Simulation summary

We ran B3LYP-D4/C-PCM with 12 explicit outer waters on [TeO(HO₂)₂(OH)₃]⁻(aq) (octahedral, singlet, ligand bound by 2 O, protonated at O ×2; ligand, in any protonation state: peroxide) and found that its average distance from tellurium to the oxygen donor atoms of the ligand is 2.072 Å, its ⟨r(Te–O_oxo)⟩ is 1.883 Å, its ⟨r(Te–OOH)⟩ is 1.974 Å, its no. of H-bonds donated to outer H₂O is 3 and its count of accepted hydrogen bonds from outer-sphere water is 7.